Computed values

LDA on r2SCAN+rVV10 geometries predicts that a free-standing HfO2 slab (parent phase: antipolar orthorhombic Pbca, orientation: (001), cation layers: 4) (clean slab, indexed to a 10.0 × 5.2 × 5.0 Å bulk cell) (remark: not checked against measurements) has a surface formation energy (mean of both faces) of 2.02 J/m^2, an energy difference E − Em (m: bulk monoclinic P21/c phase) of 849.2 meV per cation, a parent-crystal ΔE vs. bulk monoclinic (P21/c) of 28.9 meV per cation and an abs. face-to-face vacuum-level offset of 0.00 eV.
r2SCAN on r2SCAN+rVV10 geometries predicts that a free-standing (001) film of 6 cation layers cut from non-polar orthorhombic (Pbcn) Hf0.5Zr0.5O2 (indexed on a 5.0 × 5.7 × 5.2 Å cell, Hf and Zr in alternate planes, bare) (remark: not checked against measurements) has a surface formation energy (mean of both faces) of 1.72 J/m^2, an energy difference E − Em (m: bulk monoclinic P21/c phase) of 610.9 meV per cation, a parent-crystal ΔE vs. bulk monoclinic (P21/c) of 107.5 meV per cation and an abs. face-to-face vacuum-level offset of 0.00 eV.
r2SCAN on r2SCAN+rVV10 geometries predicts that a freestanding ZrO2 membrane with (110) faces and 8 cation layers, derived from the monoclinic P21/c polymorph (exchange of one O for 2 F on both faces, 2 per face per 39 Å² cell) (remark: not checked against measurements) has a surface formation energy (mean of both faces, relative to the crystal and free HF and H2O at 0 K) of -0.43 J/m^2, an energy with respect to the bulk monoclinic (P21/c) phase and isolated HF and H2O molecules at 0 K of -129.1 meV per cation, a reaction energy relative to the bare film per O replaced by 2 F, consuming HF and releasing H2O (negative if favorable) of -2.311 eV and an abs. face-to-face vacuum-level offset of 0.00 eV.